Computed values

- Ti4Ta3NbTe4 in I4mm: rev-vdW-DF2 electronic density of states near the Fermi level (within about 0.4 eV) 0.736 states/eV per atom, mixing enthalpy with respect to P4/nmm TiNbTe and P4/nmm TiTaTe -0.235 meV atom⁻¹